Simulation summary

r²SCAN+rVV10 gives the etch step (*O)SiF3 + CF3(g) → *O• + SiF3(CF3)(g) (CF3• breaking the last Si-O back bond, from the Si side; once the site has reacted with 1 HF) on F-covered amorphous SiO$_{2}$ (4.1 F atoms/nm²) (initial Si site coordination: 3 F at 1.56/1.56/1.57 Å + 1 O at 1.60 Å, A$_{cell}$ = 1.45 nm²) (remark: not checked against measurements; one patch of a glass that a learned potential made; one site of one small amorphous model; the surface is metastable, as it has a lower form) an adsorption energy of the reactant in the initial state, negative when bound of -0.38 eV, an overall reaction energy, separated reactants to separated products of 2.67 eV, a reaction energy with products still adsorbed, relative to the separated reactants of 2.32 eV and a reaction energy of the product desorption step of 0.35 eV.